First-principles data

According to LC-ωPBE-D3(BJ)/SMD//B3LYP-D4, aq. H₂O₂ oxidation of Ge(SiH₃)(OH)F-SiH₃ (Ge-Si bond, SiGe cluster model) (with 3 extra water molecules treated explicitly, 1 mol L⁻¹ etchant, oxidation via a multistep mechanism) (remark: this method missed its lab check; the change with temperature is unreliable; rough, as its top isn't a saddle; ωB97M-V's barriers for Ge and SiGe are far above those from measured etch rates) has a decadic logarithm of the Eyring–Polanyi rate per bond in s⁻¹ at 80 °C with etchant at 1 mol dm⁻³ of -4.4. According to PBE0-D3(BJ)/SMD//B3LYP-D4, the reaction of SiF₃–OSi(OH)₃ (model compound for SiO₂) with H₃PO₄ and the H₃O⁺ ion that cleaves the Si–O linkage in water (with 3 extra water molecules treated explicitly, 1 mol L⁻¹ preassembled etchant, via an associative pathway) (remark: this method missed its lab check; the change with temperature is unreliable) has a common logarithm of the transition-state theory (TST) rate per bond per second with 1 molar pre-associated etchant at 80 °C of 1.8 and a common logarithm of the transition-state theory (TST) rate per bond per second with 1 molar pre-associated etchant at 160 °C of 1.6. According to r2SCAN-D4/SMD//B3LYP-D4, the aqueous cleavage of the Si-O bond of SiF3-OGa(OH)2(H2O) (a cluster model of a silicate of Ga) by water (3 further explicit waters, in pure water, associative path) (remark: this method missed its lab check; the change with temperature is unreliable; the metal has fewer neighbors than in many solids, so may react far more easily than its film; the metal may hold too few waters; forms with a further bridge, which can be much lower, were left out) has a log₁₀(k_TST/s⁻¹) per bond (pure H₂O, 80 °C) of 7.2 and a log₁₀(k_TST/s⁻¹) per bond (pure H₂O, 160 °C) of 8.2. At the PBE0-D3(BJ)/SMD//B3LYP-D4 level, aqueous-phase scission of the Si-N linkage of the cluster Si(NH₂)F₂-NHSiH₃ (model for Si3N4) by HO₂⁻, keeping the anion's O-O bond unbroken (1 M etchant, 3 more waters treated explicitly, associative channel) (remark: this method missed its lab check; the change with temperature is unreliable; ωB97M-V's Si-N barriers are far below those from measured etch rates) shows a decadic logarithm of the Eyring–Polanyi rate per bond in s⁻¹ at 80 °C with etchant at 1 mol dm⁻³ of 6.5. According to ωB97M-V/C-PCM//B3LYP-D4, the aqueous cleavage of the Si-N bond of Si(CH3)2(NH2)-NHSiH3 (a cluster model of SiCN) by H2PO4⁻ (3 further explicit waters, etchant at 1 mol/L, associative path) (remark: this method missed its lab check; the change with temperature is unreliable; ωB97M-V's Si-N barriers are far below those from measured etch rates) has a decadic logarithm of the Eyring–Polanyi rate per bond in s⁻¹ at 80 °C with etchant at 1 mol dm⁻³ of 2.1 and a decadic logarithm of the Eyring–Polanyi rate per bond in s⁻¹ at 160 °C with etchant at 1 mol dm⁻³ of 2.3. According to PBE0-D3(BJ)/SMD//B3LYP-D4, F⁻-induced Si–N bond scission in Si(NH₂)₂(OH)-NHSiH₃ (a cluster representing silicon nitride) in water (1 M etchant, 4 more waters treated explicitly, associative channel) (remark: this method missed its lab check; the change with temperature is unreliable; ωB97M-V's Si-N barriers are far below those from measured etch rates) has a decadic logarithm of the Eyring–Polanyi rate per bond in s⁻¹ at 80 °C with etchant at 1 mol dm⁻³ of 2.8. At the ωB97M-V/C-PCM//B3LYP-D4 level, the aqueous cleavage of the Ta-N bond of TaO(OH)2-NHTaO(OH)2 (a cluster model of the oxidised surface of a nitride of Ta) by OH⁻ (3 further explicit waters, etchant at 1 mol/L, hydrolysis) (remark: this method missed its lab check; the change with temperature is unreliable; the metal has fewer neighbors than in many solids, so may react far more easily than its film; the metal may hold too few waters; ωB97M-V's barriers on metals are below measured ones; forms with a further bridge, which can be much lower, were left out) shows a decadic logarithm of the Eyring–Polanyi rate per bond in s⁻¹ at 80 °C with etchant at 1 mol dm⁻³ of 6.9. According to r2SCAN-D4/SMD//B3LYP-D4, the aqueous cleavage of the Zn-O bond of Zn(OH)(H2O)2-OIn(OH)2(H2O) (a cluster model of an oxide of In, Ga, Zn or Sn, such as IGZO or ITO) by water (3 further explicit waters, in pure water, hydrolysis) (remark: this method missed its lab check; the change with temperature is unreliable; the metal has fewer neighbors than in many solids, so may react far more easily than its film; the metal may hold too few waters; ωB97M-V's barriers on metals are below measured ones; forms with a further bridge, which can be much lower, were left out) has a log₁₀(k_TST/s⁻¹) per bond (pure H₂O, 80 °C) of 7.0 and a log₁₀(k_TST/s⁻¹) per bond (pure H₂O, 160 °C) of 8.0.